Ta2NbVO10 (Pm); LDA+U (remark: doubtful: it includes the strain energy of another functional's geometry); TaNbO5–TaVO5 mixing energy (P2/m endmembers as reference): 0.185 meV atom⁻¹
Ti3SiO8 (Immm); MACE-MPA-0+D3(BJ) (machine-learned potential); volume: 10 A^3/atom
HfSiC2 (P3m1), neutral Si(Hf) center (site 2 of 3), supercell of 36 atoms; PBE0@PBE; calculated widest gap in the density of states around EF: 2.382 eV; calculated E_gap (HOMO-LUMO): 2.382 eV
ScSbSTe2 (R3m), freestanding sheet, layer count 3; LDA (VWN); DOS at the Fermi level: 0.206 states/eV per atom
hexagonal Laves phase zirconium dialuminide, In(Al) center (site 1 of 2), site fraction 1/24; PBEsol; density of states N(E) averaged over approximately EF ± 0.4 eV: 0.380 states/eV per atom
PbHfNP (R3m), sheet, 3 layers; PBEsol (remark: doubtful); E_vac − EF: 5.2 eV
ZrN (zirconium nitride) (P6_3/mmc), P(N) center, 25% P-doped; PBE; density of states N(E) averaged over approximately EF ± 0.4 eV: 0.248 states/eV per atom
pyrite-type silicon diphosphide, neutral B(i) center, supercell of 24 atoms; r²SCAN; displacement d_max of the most displaced host atom: 0.792 angstrom
wurtzite GaAs (P63mc), (10-10) surface, 10.4 Å film; rSCAN; VBM depth below vacuum: 5.2 eV; vs expt.: GaAs (F-43m): ionisation energy 5.5 eV (photoemission threshold)
NiAuSn2 (P-3m1), (11-20) face, thickness t = 8.4 Å; PET-OMat-S (machine-learned potential); surface energy γ: 0.8 J m⁻²
RuAg2 (Fm-3m), (111) face, thickness t = 3.6 Å; PBE; DOS at the Fermi level: 0.601 states/eV per atom; spin polarization P close to the Fermi level: -71.91 %; largest atomic spin magnetic moment: 1.794 μ_B
B2 NiMn (Pm-3m), (110) face, thickness t = 10.3 Å; PBE; density of states N(E) averaged over approximately EF ± 0.2 eV: 0.596 states/eV per atom; spin polarization P close to the Fermi level: -33.22 %; largest atomic spin magnetic moment: 3.616 μ_B